Calculated properties

At the HSE06 level, orthorhombic Na2SnI3Cl (space group Amm2) shows an excess enthalpy over a mechanical mixture of Cmmm Na2SnI4 and Cmmm Na2SnCl4 of 12.18 meV per atom.